glassy GeSe, one He atom, at one cell's lowest site, centred 2.75 Å from the nearest atom of the undisturbed glass, closest contact He to Se 2.82 Å, at rest by r²SCAN+rVV10 (remark: a learned potential made the glass) -> Bader charge of He -0.04 e, largest displacement of an atom of the glass 0.10 Å, strain energy of the glass 0.02 eV